Computed values

compound & symmetry & system & functional & remark & result & measured \\
\hline
defect chalcopyrite CdIn$_2$Te$_4$ & - & - & HSE06 with spin-orbit coupling & - & HSE06 band gap including spin-orbit coupling 1.47 eV; energy separation between the VBM and the split-off band in HSE06 0.919 eV; HSE06 spin-splitting energy ΔE at the VBM 1 meV; HSE06 valence-band-edge Rashba constant 0.19 eV Å; CB-edge spin splitting Δ$_c$ from HSE06 1 meV; HSE06 conduction-band-edge Rashba constant 0.21 eV Å & band gap 1.15 eV (indirect) \\
MoCr4GaSi2 & I4/mcm & - & r2SCAN & - & computed energy gap 0.00 eV & - \\
Be1 N1 Zr2 & Cmcm, No. 63 & - & r2SCAN & - & D$_{calc}$ 6.10 g/cm³; E$_{coh}$ per atom 6.02 eV per atom; electronic density of states at the Fermi level N(E$_F$) 0.364 per eV per atom & - \\
cubic BaThO$_3$ & - & - & DD-r²SCANH with spin-orbit coupling & - & computed energy gap 5.13 eV & - \\
Fe1 Na2 O3 & C2/m, No. 12 & - & r2SCAN & - & formation energy -1.67 eV per atom & - \\
Li3 Mn1 Ni4 O8 & P1, No. 1 & - & r2SCAN & - & total magnetic moment per atom 0.00 μB/atom & - \\
AgCuHgI4 & I-4 & - & r²SCAN+rVV10 & - & formation energy -0.27 eV per atom & - \\
Cl5 N1 Rb2 Tc1 & I4/mmm, No. 139 & - & r²SCAN+rVV10 & - & V/N 26.8 Å³/atom & - \\
Ba1 F6 Pb2 & P321, No. 150 & - & PBE0 & - & computed smallest direct band-gap energy E$_g$,dir 5.76 eV; D$_{calc}$ 7.17 g/cm³; signed distance to the hull of all other phases (positive above) 34 meV/atom & - \\
SrZrF6 & Cmme & - & r2SCAN & - & formation energy -4.16 eV per atom & - \\
Cr1 I6 Mn2 & Pnnm, No. 58 & - & r²SCAN+U+rVV10 & - & signed distance to the hull of all other phases (positive above) 60 meV/atom & - \\
C2 Mo1 Pr2 & P4$_2$/mnm, No. 136 & - & r2SCAN & - & D$_{calc}$ 7.42 g/cm³; signed distance to the hull of all other phases (positive above) -4 meV/atom; electronic density of states at the Fermi level N(E$_F$) 0.47 per eV per atom & - \\
Li1 Lu1 O2 & P2$_1$/m, No. 11 & - & HSE06 & - & computed smallest direct band-gap energy E$_g$,dir 6.10 eV; D$_{calc}$ 8.45 g/cm³; signed distance to the hull of all other phases (positive above) 100 meV/atom & - \\
Ac1 Ba3 Ce1 O6 & P3m1, No. 156 & - & r2SCAN & - & D$_{calc}$ 6.82 g/cm³; signed distance to the hull of all other phases (positive above) 26 meV/atom; E$_{coh}$ per atom 5.93 eV per atom & - \\
Os1 Pt1 Sn2 Ta2 & I-42d, No. 122 & - & HSE06 & - & computed energy gap 1.37 eV & - \\
Bi1 Cu1 O1 S1 & P4/nmm, No. 129 & - & PBE & - & D$_{calc}$ 8.09 g/cm³; signed distance to the hull of all other phases (positive above) -23 meV/atom; E$_{coh}$ per atom 3.73 eV per atom & - \\
Ag1 Cl1 Hg1 S1 & Pbam, No. 55 & - & r²SCAN+D3 & - & V/N 24.1 Å³/atom & - \\
Ca7 F20 Mn3 & R-3m, No. 166 & - & r²SCAN+U & - & V/N 12.8 Å³/atom & - \\
Al1 H6 O6 V1 & P1, No. 1 & - & r²SCAN+U+rVV10 & the magnetic order is undecided & total magnetic moment per atom 0.14 μB/atom & - \\
Ba1 Pd1 Se3 Zr1 & Cmcm, No. 63 & - & HSE06 & - & computed energy gap 0.25 eV & - \\
cotunnite-type SrH$_2$ & Pnma, No. 62 & - & PBE & - & total magnetic moment per atom 0.00 μB/atom & - \\
Hg2WO4 & C2/c & - & r²SCAN+D4 & - & V/N 16.1 Å³/atom & - \\
Fe1 O2 Tl1 & R3, No. 146 & - & r²SCAN+U & - & total magnetic moment per atom 0.00 μB/atom & - \\
Cl6 Cs2 Pd1 & Fm-3m, No. 225 & - & HSEsol & - & formation energy -1.35 eV per atom & - \\
Mg1 N5 Ta1 Ti2 & Cm, No. 8 & - & r2SCAN & - & V/N 10.9 Å³/atom & - \\
As1 K2 O6 V1 & C2, No. 5 & - & r2SCAN & - & total magnetic moment per atom 0.00 μB/atom & - \\
Tl2WO4 & C2 & - & r²SCAN+rVV10 & - & bulk modulus K 28 GPa & - \\
Ge2 Li1 Pd1 Y1 & I-4m2, No. 119 & - & r2SCAN & - & D$_{calc}$ 6.49 g/cm³; signed distance to the hull of all other phases (positive above) -46 meV/atom; E$_{coh}$ per atom 4.31 eV per atom; electronic density of states at the Fermi level N(E$_F$) 0.30 per eV per atom & - \\
Cs1 Cu1 Te3 Th1 & Pnma, No. 62 & non-spin-polarized & r²SCAN+rVV10 & - & V/N 34.5 Å³/atom & - \\
La1 O4 Ta1 & P2/c, No. 13 & - & HSE06 & - & computed energy gap 5.55 eV & - \\
Cs1 O6 Re1 Sr2 & P4/n, No. 85 & - & r2SCAN & - & computed energy gap 2.15 eV & - \\
B3 Hf1 Ni3 Rh3 & P6$_3$mc, No. 186 & - & r2SCAN & - & total magnetic moment per atom 0.00 μB/atom & - \\